Relaxed structures from a DFT study of V on Ta's site at the ⟨100⟩ edge dislocation in Ta (Im-3m)

They can include metastable forms and reference structures, such as a clean host or a free molecule. Learned potentials proposed many of the starting structures, and made any amorphous part.

The defect in the perfect supercell (Ta251V), relaxed in PBEsol with the first 46 atoms held:
252
Lattice="22.9729 0 0 11.4865 20.8855 0 0 0 9.2825" pbc="T T T"
Ta 11.487 2.321 0
Ta 11.487 6.962 0
Ta 6.564 9.283 0
Ta 9.846 9.283 0
Ta 13.127 9.283 0
Ta 18.05 11.603 0
Ta 21.332 11.603 0
Ta 24.614 11.603 0
Ta 22.973 13.924 0
Ta 22.973 18.565 0
Ta 11.487 0 2.321
Ta 11.487 4.641 2.321
Ta 9.846 6.962 2.321
Ta 13.127 6.962 2.321
Ta 8.205 9.283 2.321
Ta 11.487 9.283 2.321
Ta 14.768 9.283 2.321
Ta 19.691 11.603 2.321
Ta 22.973 11.603 2.321
Ta 26.255 11.603 2.321
Ta 21.332 13.924 2.321
Ta 24.614 13.924 2.321
Ta 22.973 16.244 2.321
Ta 11.487 2.321 4.641
Ta 11.487 6.962 4.641
Ta 6.564 9.283 4.641
Ta 9.846 9.283 4.641
Ta 13.127 9.283 4.641
Ta 18.05 11.603 4.641
Ta 21.332 11.603 4.641
Ta 24.614 11.603 4.641
Ta 22.973 13.924 4.641
Ta 22.973 18.565 4.641
Ta 11.487 0 6.962
Ta 11.487 4.641 6.962
Ta 9.846 6.962 6.962
Ta 13.127 6.962 6.962
Ta 8.205 9.283 6.962
Ta 11.487 9.283 6.962
Ta 14.768 9.283 6.962
Ta 19.691 11.603 6.962
Ta 22.973 11.603 6.962
Ta 26.255 11.603 6.962
Ta 21.332 13.924 6.962
Ta 24.614 13.924 6.962
Ta 22.973 16.244 6.962
V 0 0 0
Ta 3.277 0 0
Ta 6.562 0 0
Ta 9.845 0 0
Ta 13.129 0 0
Ta 16.412 0 0
Ta 19.697 0.001 0.001
Ta 1.61 2.276 0
Ta 4.916 2.318 0
Ta 8.204 2.321 0
Ta 14.77 2.32 0
Ta 18.057 2.318 0
Ta 21.363 2.277 0
Ta 3.274 4.629 0
Ta 6.56 4.639 0
Ta 9.845 4.641 0
Ta 13.129 4.641 0
Ta 16.413 4.639 0
Ta 19.7 4.629 0
Ta 22.973 4.63 0
Ta 4.921 6.959 0
Ta 8.204 6.961 0
Ta 14.769 6.961 0
Ta 18.053 6.958 0
Ta 21.332 6.957 0
Ta 24.614 6.957 0
Ta 16.41 9.281 0
Ta 19.691 9.281 0
Ta 22.973 9.281 0
Ta 26.255 9.281 0
Ta 8.205 11.605 0
Ta 11.487 11.605 0
Ta 14.769 11.604 0
Ta 27.896 11.604 0
Ta 9.847 13.93 0
Ta 13.127 13.929 0
Ta 16.407 13.927 0
Ta 19.69 13.925 0
Ta 26.256 13.925 0
Ta 29.54 13.928 0
Ta 18.047 16.247 0
Ta 21.331 16.245 0
Ta 24.615 16.245 0
Ta 27.9 16.247 0
Ta 11.487 16.256 0.001
Ta 14.76 16.256 0
Ta 31.186 16.257 0
Ta 13.097 18.609 0.001
Ta 16.403 18.567 0
Ta 19.691 18.566 0
Ta 26.256 18.566 0
Ta 29.544 18.568 0
Ta 32.85 18.61 0
Ta 1.61 0.001 2.282
Ta 4.915 0 2.322
Ta 8.204 0 2.321
Ta 14.769 0 2.321
Ta 18.059 0 2.321
Ta 21.363 0 2.283
Ta 3.273 2.314 2.317
Ta 6.559 2.318 2.32
Ta 9.845 2.321 2.321
Ta 13.129 2.321 2.321
Ta 16.415 2.318 2.32
Ta 19.7 2.314 2.317
Ta 22.973 2.317 2.321
Ta 4.918 4.638 2.319
Ta 8.202 4.64 2.321
Ta 14.772 4.64 2.321
Ta 18.055 4.637 2.32
Ta 21.334 4.637 2.317
Ta 24.613 4.636 2.317
Ta 6.562 6.96 2.32
Ta 16.411 6.96 2.321
Ta 19.692 6.959 2.32
Ta 22.973 6.957 2.321
Ta 26.254 6.959 2.32
Ta 18.051 9.281 2.321
Ta 21.333 9.281 2.32
Ta 24.614 9.28 2.32
Ta 27.896 9.282 2.32
Ta 6.564 11.604 2.321
Ta 9.846 11.605 2.32
Ta 13.127 11.606 2.32
Ta 16.409 11.604 2.321
Ta 8.206 13.927 2.32
Ta 11.486 13.929 2.32
Ta 14.768 13.927 2.32
Ta 18.048 13.926 2.32
Ta 27.898 13.926 2.321
Ta 9.847 16.25 2.317
Ta 13.127 16.25 2.317
Ta 16.404 16.248 2.319
Ta 19.688 16.245 2.321
Ta 26.258 16.246 2.321
Ta 29.542 16.248 2.32
Ta 11.487 18.569 2.321
Ta 14.76 18.572 2.317
Ta 18.045 18.568 2.32
Ta 21.331 18.565 2.321
Ta 24.615 18.565 2.321
Ta 27.901 18.568 2.32
Ta 31.187 18.571 2.317
Ta 0 0 4.642
Ta 3.266 0.001 4.641
Ta 6.559 0 4.641
Ta 9.845 0 4.641
Ta 13.128 0 4.641
Ta 16.415 0 4.641
Ta 19.708 -0.001 4.641
Ta 1.638 2.314 4.641
Ta 4.915 2.316 4.641
Ta 8.201 2.32 4.641
Ta 14.773 2.319 4.641
Ta 18.058 2.315 4.641
Ta 21.335 2.314 4.642
Ta 3.277 4.637 4.641
Ta 6.56 4.639 4.641
Ta 9.845 4.641 4.641
Ta 13.129 4.64 4.641
Ta 16.414 4.638 4.641
Ta 19.696 4.636 4.642
Ta 22.973 4.639 4.641
Ta 4.921 6.959 4.641
Ta 8.203 6.961 4.641
Ta 14.77 6.961 4.641
Ta 18.052 6.959 4.642
Ta 21.332 6.962 4.641
Ta 24.614 6.962 4.641
Ta 16.41 9.282 4.641
Ta 19.692 9.282 4.641
Ta 22.973 9.281 4.641
Ta 26.255 9.282 4.641
Ta 8.205 11.604 4.642
Ta 11.487 11.605 4.641
Ta 14.768 11.604 4.641
Ta 27.896 11.604 4.641
Ta 9.846 13.924 4.641
Ta 13.128 13.924 4.641
Ta 16.407 13.927 4.641
Ta 19.689 13.925 4.641
Ta 26.257 13.925 4.642
Ta 29.539 13.927 4.641
Ta 11.487 16.247 4.642
Ta 14.764 16.25 4.641
Ta 18.046 16.248 4.641
Ta 21.331 16.245 4.641
Ta 24.615 16.245 4.641
Ta 27.9 16.247 4.641
Ta 31.183 16.25 4.641
Ta 13.125 18.572 4.642
Ta 16.402 18.571 4.641
Ta 19.687 18.567 4.641
Ta 26.259 18.566 4.641
Ta 29.545 18.57 4.641
Ta 32.822 18.572 4.642
Ta 1.611 0.001 7.001
Ta 4.915 0.001 6.961
Ta 8.204 0.001 6.961
Ta 14.769 0 6.961
Ta 18.059 0 6.961
Ta 21.363 0 7.001
Ta 3.273 2.315 6.965
Ta 6.559 2.318 6.963
Ta 9.845 2.321 6.962
Ta 13.129 2.321 6.961
Ta 16.415 2.318 6.962
Ta 19.7 2.314 6.965
Ta 22.973 2.317 6.962
Ta 4.918 4.638 6.963
Ta 8.202 4.64 6.962
Ta 14.772 4.64 6.962
Ta 18.055 4.637 6.963
Ta 21.334 4.636 6.965
Ta 24.613 4.636 6.965
Ta 6.562 6.96 6.962
Ta 16.411 6.96 6.962
Ta 19.692 6.959 6.963
Ta 22.974 6.957 6.962
Ta 26.254 6.959 6.962
Ta 18.051 9.281 6.962
Ta 21.332 9.281 6.963
Ta 24.614 9.281 6.963
Ta 27.896 9.282 6.962
Ta 6.564 11.604 6.962
Ta 9.846 11.606 6.963
Ta 13.127 11.605 6.963
Ta 16.409 11.604 6.962
Ta 8.206 13.927 6.963
Ta 11.487 13.929 6.962
Ta 14.768 13.927 6.963
Ta 18.048 13.926 6.962
Ta 27.898 13.926 6.963
Ta 9.847 16.25 6.966
Ta 13.126 16.25 6.965
Ta 16.404 16.249 6.963
Ta 19.688 16.246 6.962
Ta 26.258 16.246 6.962
Ta 29.542 16.249 6.963
Ta 11.487 18.569 6.963
Ta 14.76 18.572 6.966
Ta 18.045 18.568 6.963
Ta 21.331 18.565 6.962
Ta 24.615 18.565 6.961
Ta 27.901 18.568 6.963
Ta 31.187 18.572 6.965
